Calculated properties

We ran r²SCAN shifted to the HSE06 gap on double perovskite Ca₂LuNbO₆ and found that its principal refractive index at 589 nm (axis inclined 55° to c) is 2.06, its refractive index at 589 nm in a direction 21° from the a axis is 2.08 and its b-axis refractive index at 589 nm is 2.08.

We ran r²SCAN+rVV10 shifted to the HSE06 gap on the americium chloride AmCl₅ in P-1 and found that its principal refractive index at 589 nm (axis inclined 17° to c) is 1.83, its refractive index at 589 nm in a direction 43° from the a axis is 1.89 and its refractive index at 589 nm in a direction 41° from the b axis is 2.35.

When the silver manganese fluoride AgMnF₆ in P-1 is calculated with r²SCAN+U shifted to the HSE06 gap, the refractive index at 589 nm in a direction 59° from the b axis is 1.79, the principal refractive index at 589 nm (axis inclined 16° to c) is 1.93 and the refractive index at 589 nm in a direction 27° from the a axis is 1.95.

We ran r²SCAN shifted to the HSE06 gap on the cadmium indium protactinium oxide Cd₂InPaO₆ in R3 and found that its ordinary refractive index at 589 nm is 2.11 and its refractive index nc at 589 nm is 2.07.